Relaxed structures from a DFT study of In on B's site at the P core of the 30° Shockley partial in BP (F-43m)

They can include metastable forms and reference structures, such as a clean host or a free molecule. Learned potentials proposed many of the starting structures, and made any amorphous part.

The defect in the dipole's cell (B287InP288, charge -1, net moment 1 μB), relaxed in r2SCAN:
576
Lattice="17.1489 -15.7539 0.7958 16.2748 15.7539 -0.6512 0 0 12.8304" pbc="T T T"
P 10.006 7.542 -0.247
B 11.879 8.19 -0.154
B 22.997 8.19 -0.195
B 13.855 2.939 -0.059
P 13.78 4.906 -0.101
P 19.339 4.911 -0.081
B 15.631 5.561 -0.08
B 21.175 5.573 -0.124
P 15.612 7.525 -0.094
P 21.158 7.526 -0.134
B 17.463 8.175 -0.09
P 17.467 10.137 -0.069
P 11.894 10.167 -0.136
B 13.768 10.807 -0.076
B 19.315 10.785 -0.088
P 17.553 2.288 -0.011
B 19.384 2.951 -0.037
P 19.335 12.743 -0.039
P 13.812 12.774 -0.013
B 15.684 13.429 0.01
P 10.338 -0.419 0.13
P 15.802 -0.336 0.088
B 12.131 0.302 0.082
B 17.629 0.324 0.068
B 10.381 -2.376 0.228
B 21.469 -2.276 0.213
B 8.58 -5.024 0.38
B 25.287 -4.855 0.446
P 8.577 -3.108 0.372
P 25.292 -2.854 0.406
P 6.722 -5.629 0.469
B 4.896 -2.37 0.562
B 27.208 -2.25 0.729
P 4.932 -0.392 0.682
B 3.154 0.322 0.766
P 32.951 -0.337 0.922
P 3.29 2.311 0.904
B 31.14 0.335 0.968
B 5.15 2.958 0.951
P 27.363 -0.281 1.089
P 5.285 4.931 1.087
P 9.302 2.139 1.185
B 27.597 3.023 1.228
B 7.165 5.626 1.215
P 27.618 4.963 1.257
B 9.071 8.228 1.318
P 25.767 2.396 1.412
P 10.968 4.906 1.423
B 23.936 5.608 1.374
P 23.926 7.548 1.38
B 11.068 2.929 1.464
B 22.144 2.968 1.506
P 16.565 4.905 1.534
P 22.108 4.927 1.467
B 12.831 5.564 1.483
B 18.409 5.561 1.523
P 12.819 7.538 1.466
P 18.389 7.52 1.511
B 14.682 8.184 1.506
B 20.233 8.173 1.482
P 20.232 10.127 1.498
P 14.691 10.151 1.529
B 16.551 10.8 1.545
B 20.408 0.335 1.644
P 14.778 2.283 1.583
P 20.321 2.298 1.567
B 16.616 2.942 1.581
P 16.589 12.766 1.602
B 18.444 13.421 1.594
B 16.809 -12.772 1.739
P 7.642 -0.536 1.677
P 13.041 -0.348 1.712
P 18.579 -0.329 1.675
P 24.075 -0.272 1.669
B 9.396 0.236 1.691
B 14.868 0.319 1.682
P 14.957 -13.435 1.751
P 16.86 -10.808 1.801
B 18.719 -10.153 1.817
P 18.741 -8.185 1.844
B 15.035 -7.532 1.842
P 15.022 -5.573 1.833
B 16.867 -4.915 1.822
P 11.295 -2.991 1.846
P 16.826 -2.952 1.777
B 13.119 -2.312 1.789
B 18.668 -2.293 1.774
B 13.185 -10.142 1.852
P 13.191 -8.189 1.871
B 20.603 -7.53 1.883
P 20.599 -5.559 1.869
B 11.325 -4.947 1.886
B 22.458 -4.892 1.927
P 22.429 -2.922 1.864
B 24.282 -2.228 1.922
P 24.333 -8.161 1.998
B 9.501 -7.567 1.967
P 9.494 -5.628 1.973
B 7.645 -2.433 1.975
B 25.761 0.537 1.987
P 26.233 -5.538 2.094
B 5.8 -4.983 2.097
P 5.806 -3.039 2.129
B 28.118 -4.914 2.252
P 28.153 -2.944 2.32
B 5.924 0.221 2.268
B 30.054 -2.311 2.394
P 2.252 -0.343 2.367
B 0.436 0.33 2.413
P 5.846 2.148 2.538
P 30.237 -0.333 2.558
B 28.461 0.338 2.635
P 28.508 2.332 2.776
P 8.13 5.174 2.883
B 26.699 5.615 2.882
B 24.839 3.116 2.978
P 24.841 5.016 2.973
B 10.042 5.618 2.991
P 10.037 7.585 2.964
B 23.004 8.18 3.012
P 23.058 2.336 3.115
In 8.062 2.801 3.055
P 13.773 4.905 3.109
P 19.343 4.909 3.126
B 15.627 5.56 3.128
B 21.181 5.57 3.083
P 15.61 7.525 3.115
P 21.161 7.525 3.073
B 11.896 8.22 3.056
B 17.463 8.177 3.118
P 17.47 10.14 3.139
P 11.903 10.186 3.076
B 13.773 10.818 3.136
B 19.321 10.79 3.121
B 23.091 0.357 3.219
P 11.982 2.265 3.152
P 17.558 2.288 3.196
B 13.827 2.938 3.165
B 19.39 2.948 3.169
P 13.811 12.781 3.2
P 19.351 12.752 3.172
B 15.681 13.433 3.224
P 17.708 -13.439 3.333
P 15.815 -0.335 3.293
P 21.305 -0.313 3.283
B 12.093 0.301 3.306
B 17.645 0.325 3.272
B 14.066 -12.762 3.383
B 19.576 -12.779 3.354
P 14.098 -10.803 3.436
P 19.638 -10.811 3.421
B 15.946 -10.149 3.417
P 15.96 -8.186 3.441
B 17.812 -7.531 3.445
P 17.801 -5.568 3.434
B 14.093 -4.923 3.437
P 14.054 -2.962 3.395
P 19.613 -2.947 3.402
B 15.888 -2.299 3.37
B 21.457 -2.275 3.424
P 10.262 -0.378 3.373
B 21.511 -10.16 3.479
P 10.428 -8.203 3.548
P 21.539 -8.184 3.504
B 12.268 -7.541 3.487
P 12.256 -5.589 3.479
B 19.653 -4.911 3.455
B 10.358 -2.339 3.452
B 23.408 -7.522 3.597
P 23.416 -5.537 3.567
B 8.565 -4.974 3.591
P 8.544 -3.02 3.586
P 25.304 -2.868 3.609
P 6.723 -5.626 3.678
B 25.293 -4.864 3.654
B 4.926 -2.365 3.786
B 27.233 -2.263 3.919
P 5.03 -0.392 3.901
B 25.797 0.533 3.874
B 3.212 0.317 3.975
P 27.474 -0.296 4.188
P 32.935 -0.335 4.155
B 31.116 0.334 4.202
P 3.311 2.303 4.183
B 5.182 2.932 4.232
P 5.296 4.921 4.291
B 27.611 3.029 4.406
P 25.791 2.39 4.476
P 27.623 4.966 4.456
B 7.168 5.626 4.484
B 9.07 8.227 4.537
P 10.967 4.899 4.643
B 23.935 5.61 4.608
P 23.926 7.549 4.606
B 22.139 2.97 4.724
P 16.566 4.906 4.74
P 22.106 4.928 4.683
B 12.831 5.56 4.694
B 18.409 5.561 4.729
P 12.82 7.535 4.675
P 18.389 7.52 4.717
B 14.682 8.182 4.715
B 20.233 8.172 4.689
P 14.693 10.149 4.736
P 20.232 10.125 4.708
P 24.18 -0.267 4.765
P 14.781 2.284 4.794
P 20.317 2.298 4.783
B 11.089 2.913 4.765
B 16.618 2.943 4.787
B 16.553 10.799 4.753
P 16.592 12.764 4.808
B 18.447 13.421 4.8
P 13.054 -0.348 4.911
P 18.57 -0.329 4.899
B 14.876 0.319 4.882
B 20.392 0.334 4.874
P 9.33 2.106 4.928
P 14.952 -13.435 4.966
B 16.806 -12.772 4.958
P 16.859 -10.808 5.012
B 18.72 -10.152 5.029
B 15.036 -7.531 5.05
P 15.022 -5.572 5.041
B 16.866 -4.915 5.03
P 16.824 -2.952 4.986
B 13.122 -2.313 4.994
B 18.665 -2.293 4.985
B 9.356 0.192 5.044
B 13.187 -10.14 5.057
P 13.192 -8.188 5.078
P 18.742 -8.185 5.053
B 20.605 -7.529 5.094
P 20.602 -5.557 5.078
B 11.326 -4.946 5.089
B 22.464 -4.887 5.137
P 11.297 -2.989 5.051
P 22.44 -2.913 5.068
B 24.305 -2.221 5.114
B 9.502 -7.568 5.167
P 9.495 -5.629 5.166
B 7.634 -2.438 5.249
P 24.333 -8.162 5.264
P 26.23 -5.537 5.31
B 5.799 -4.989 5.309
P 5.805 -3.049 5.354
B 28.112 -4.909 5.467
P 28.143 -2.934 5.538
B 5.931 0.301 5.534
B 30.039 -2.306 5.61
P 7.641 -0.549 5.588
P 2.273 -0.346 5.564
B 0.459 0.33 5.613
P 30.151 -0.323 5.794
P 6.195 2.257 5.833
B 28.309 0.361 5.873
P 28.463 2.337 5.988
P 8.141 4.873 6.114
B 26.705 5.604 6.088
B 8.161 2.86 6.235
B 24.901 2.963 6.177
P 24.873 4.934 6.175
B 10.012 5.554 6.207
P 10.008 7.543 6.171
B 22.998 8.189 6.221
P 23.083 2.316 6.315
P 13.782 4.908 6.321
P 19.339 4.911 6.334
B 15.633 5.563 6.337
B 21.175 5.573 6.291
P 15.613 7.527 6.323
P 21.159 7.526 6.281
B 11.88 8.191 6.262
B 17.465 8.178 6.327
P 17.47 10.141 6.347
P 11.894 10.167 6.281
B 13.769 10.808 6.34
B 19.32 10.791 6.329
B 23.226 0.361 6.4
P 12.036 2.272 6.387
P 17.553 2.288 6.405
B 13.861 2.941 6.394
B 19.384 2.951 6.378
P 13.812 12.774 6.403
P 19.345 12.754 6.38
B 15.683 13.429 6.427
P 17.706 -13.439 6.55
P 15.803 -0.336 6.505
P 21.377 -0.315 6.47
B 12.146 0.299 6.512
B 17.629 0.324 6.484
B 14.044 -12.769 6.594
B 19.562 -12.778 6.579
P 14.09 -10.807 6.644
P 19.641 -10.811 6.632
B 15.942 -10.151 6.626
P 15.958 -8.188 6.649
P 17.803 -5.567 6.641
B 14.09 -4.923 6.645
P 14.051 -2.963 6.605
P 19.619 -2.943 6.608
B 15.885 -2.3 6.579
B 21.469 -2.276 6.629
P 10.358 -0.422 6.605
B 21.521 -10.168 6.688
P 21.541 -8.185 6.714
B 12.266 -7.543 6.694
B 17.812 -7.531 6.653
P 12.252 -5.589 6.687
B 19.656 -4.909 6.662
B 10.383 -2.376 6.68
P 10.424 -8.204 6.755
B 23.403 -7.502 6.822
P 23.411 -5.526 6.785
B 8.582 -5.026 6.797
P 8.579 -3.112 6.795
P 25.292 -2.855 6.824
P 6.724 -5.63 6.886
B 25.287 -4.856 6.867
B 4.912 -2.348 6.988
B 27.208 -2.25 7.145
P 4.971 -0.353 7.117
B 3.177 0.326 7.193
P 32.95 -0.338 7.34
B 31.138 0.335 7.385
P 3.354 2.305 7.364
B 5.263 2.945 7.434
P 27.362 -0.282 7.504
P 5.305 4.918 7.507
B 27.595 3.023 7.642
P 27.618 4.963 7.672
B 7.189 5.552 7.666
B 9.069 8.216 7.74
P 25.765 2.396 7.826
P 10.969 4.899 7.846
B 23.936 5.607 7.789
P 23.927 7.546 7.796
P 9.147 2.237 7.896
B 11.017 2.925 7.921
B 22.145 2.968 7.921
P 22.108 4.926 7.882
B 12.831 5.561 7.902
B 18.411 5.562 7.938
P 12.817 7.533 7.883
P 18.391 7.521 7.926
B 14.68 8.182 7.922
B 20.235 8.174 7.897
P 14.69 10.149 7.944
P 20.234 10.128 7.914
P 14.793 2.284 8.012
P 20.323 2.299 7.981
B 16.626 2.943 8.003
P 16.568 4.906 7.951
B 16.551 10.8 7.961
P 16.588 12.765 8.017
B 18.445 13.423 8.008
P 7.662 -0.548 8.11
P 13.05 -0.35 8.138
P 18.581 -0.329 8.09
P 24.074 -0.272 8.084
B 9.38 0.277 8.149
B 14.876 0.318 8.103
B 20.409 0.336 8.059
P 14.952 -13.435 8.17
B 16.802 -12.772 8.163
P 16.859 -10.807 8.219
B 18.721 -10.151 8.236
P 15.023 -5.573 8.247
B 16.867 -4.915 8.236
P 16.827 -2.953 8.192
B 13.122 -2.315 8.21
B 18.668 -2.293 8.189
B 13.184 -10.143 8.266
P 13.191 -8.191 8.285
P 18.74 -8.185 8.261
B 15.035 -7.532 8.256
B 20.603 -7.532 8.302
P 20.599 -5.56 8.286
B 11.329 -4.955 8.307
B 22.456 -4.886 8.35
P 11.301 -3.002 8.275
P 22.427 -2.918 8.283
B 24.281 -2.228 8.339
P 24.351 -8.204 8.443
B 9.502 -7.57 8.382
P 9.496 -5.631 8.39
B 7.649 -2.443 8.397
B 25.76 0.538 8.402
P 26.231 -5.546 8.513
B 5.801 -4.982 8.513
P 5.811 -3.037 8.547
B 28.115 -4.92 8.669
P 28.151 -2.948 8.736
B 6.015 0.291 8.716
B 30.051 -2.314 8.81
P 2.258 -0.343 8.781
B 0.439 0.329 8.827
P 30.234 -0.335 8.973
P 6.21 2.255 9.039
B 28.458 0.338 9.05
P 28.504 2.331 9.191
P 8.132 4.87 9.32
B 26.699 5.614 9.298
B 8.133 2.866 9.374
B 24.839 3.116 9.394
P 24.841 5.015 9.388
B 10.007 5.55 9.411
P 10.005 7.54 9.378
B 23.005 8.179 9.427
P 23.058 2.336 9.53
P 13.776 4.905 9.525
P 19.345 4.909 9.541
B 15.629 5.56 9.544
B 21.182 5.57 9.498
P 15.611 7.525 9.53
P 21.162 7.524 9.488
B 11.877 8.19 9.471
B 17.464 8.178 9.533
P 11.891 10.168 9.49
B 19.323 10.792 9.535
B 23.09 0.358 9.635
P 11.976 2.27 9.567
P 17.569 2.289 9.611
B 13.829 2.939 9.583
B 19.396 2.949 9.585
P 17.471 10.141 9.553
B 13.765 10.807 9.55
P 13.805 12.775 9.614
P 19.354 12.757 9.583
B 15.676 13.428 9.637
P 17.714 -13.44 9.747
P 15.82 -0.337 9.71
P 21.304 -0.311 9.698
B 12.088 0.304 9.723
B 17.649 0.324 9.689
B 14.059 -12.762 9.797
B 19.59 -12.779 9.769
P 19.645 -10.812 9.836
B 15.944 -10.147 9.831
P 17.8 -5.566 9.849
P 14.059 -2.965 9.812
P 19.613 -2.946 9.817
B 15.892 -2.301 9.786
B 21.456 -2.27 9.839
P 10.255 -0.378 9.789
P 14.096 -10.803 9.85
B 21.522 -10.167 9.896
P 15.958 -8.185 9.855
P 21.542 -8.189 9.919
B 12.27 -7.546 9.902
B 17.809 -7.529 9.859
P 12.26 -5.598 9.894
B 14.095 -4.925 9.853
B 19.652 -4.91 9.869
B 10.358 -2.342 9.871
P 10.429 -8.205 9.963
B 23.414 -7.533 10.012
P 23.418 -5.542 9.982
B 8.565 -4.977 10.008
P 8.545 -3.025 10.007
P 25.303 -2.869 10.024
P 6.723 -5.628 10.092
B 25.293 -4.866 10.069
B 4.931 -2.349 10.193
B 27.232 -2.264 10.334
P 5.045 -0.367 10.305
B 25.796 0.533 10.289
B 3.219 0.318 10.38
P 27.472 -0.297 10.603
P 32.931 -0.339 10.565
B 31.113 0.333 10.614
P 3.357 2.3 10.562
B 5.26 2.94 10.632
P 5.304 4.917 10.713
B 27.61 3.028 10.822
P 25.79 2.39 10.892
P 27.623 4.966 10.871
B 7.186 5.555 10.873
B 9.067 8.216 10.947
P 9.117 2.228 11.03
P 10.962 4.895 11.05
B 23.935 5.61 11.024
P 23.926 7.548 11.021
B 10.999 2.92 11.118
B 22.141 2.97 11.14
P 22.106 4.928 11.099
B 12.827 5.557 11.108
B 18.411 5.561 11.144
P 12.815 7.529 11.089
P 18.389 7.52 11.132
B 14.679 8.179 11.129
B 20.233 8.172 11.103
P 20.231 10.124 11.121
P 24.18 -0.266 11.179
P 14.793 2.284 11.198
P 20.32 2.299 11.2
B 16.626 2.943 11.197
P 16.568 4.906 11.155
P 14.69 10.146 11.15
B 16.551 10.797 11.166
P 16.589 12.762 11.22
B 18.444 13.419 11.21
P 13.053 -0.348 11.323
P 18.572 -0.329 11.315
B 14.877 0.319 11.295
B 20.393 0.336 11.291
P 14.946 -13.435 11.376
B 16.797 -12.771 11.362
P 16.857 -10.807 11.424
B 18.718 -10.149 11.438
B 16.866 -4.915 11.446
P 16.826 -2.953 11.402
B 13.123 -2.314 11.406
B 18.666 -2.293 11.4
B 9.284 0.27 11.374
B 13.186 -10.141 11.472
P 13.193 -8.19 11.494
P 18.74 -8.182 11.465
B 15.035 -7.532 11.465
B 20.603 -7.528 11.504
P 15.023 -5.573 11.457
P 20.601 -5.555 11.49
B 11.33 -4.955 11.499
B 22.463 -4.882 11.545
P 11.302 -3.002 11.457
P 22.438 -2.91 11.48
B 24.305 -2.22 11.528
P 24.349 -8.203 11.649
B 9.502 -7.57 11.583
P 9.496 -5.631 11.582
P 26.228 -5.544 11.722
B 5.797 -4.989 11.72
B 7.628 -2.434 11.663
P 5.801 -3.049 11.761
B 28.11 -4.915 11.88
P 28.142 -2.938 11.952
B 30.037 -2.308 12.024
P 7.622 -0.537 11.988
P 2.267 -0.347 11.967
B 0.455 0.329 12.017
B 5.907 0.297 11.955
P 30.151 -0.324 12.207
P 6.17 2.257 12.249
B 28.309 0.361 12.287
P 28.463 2.337 12.403
B 8.121 2.872 12.518
P 8.127 4.878 12.525
B 26.705 5.603 12.504
B 24.901 2.963 12.593
P 24.873 4.934 12.591
B 10.006 5.552 12.615
P 12.024 2.275 12.749
P 23.083 2.316 12.732
B 23.226 0.361 12.816
P 17.701 -13.438 12.939
B 19.553 -12.775 12.95
P 21.378 -0.315 12.886
B 14.044 -12.769 13.007
P 19.637 -10.809 13.036
B 15.942 -10.151 13.039
P 14.051 -2.963 13.019
P 19.619 -2.943 13.023
B 15.884 -2.3 12.993
P 14.09 -10.807 13.059
B 21.514 -10.16 13.097
P 15.958 -8.188 13.063
P 21.538 -8.181 13.121
B 12.266 -7.543 13.11
B 17.811 -7.531 13.067
P 12.252 -5.589 13.102
P 17.803 -5.567 13.057
B 14.09 -4.923 13.06
B 19.656 -4.909 13.076
P 10.424 -8.205 13.171
B 23.404 -7.504 13.204
P 23.411 -5.527 13.181
